Calculated properties

Compound	Symmetry	Theory	Incompressibility [GPa]
lead tin titanium oxide Pb2SnTiO6	P4mm	r²SCAN+rVV10	136
As2Sn2O7	Fd-3m	PBEsol	170
HfNbC2	Fd-3m	MACE-MPA-0 (machine-learned potential)	305
Sc2CN	R-3m	LDA	196
scandium bismuth aluminum oxide ScBi2AlO6	R3	SevenNet-0 (machine-learned potential)	102
Li2PbO2	C2/c	MACE-MPA-0 (machine-learned potential)	41
Ta2WC3	P-3m1	PET-OMat-S (machine-learned potential)	340
TaW3 intermetallic	Cmmm	PBEsol	294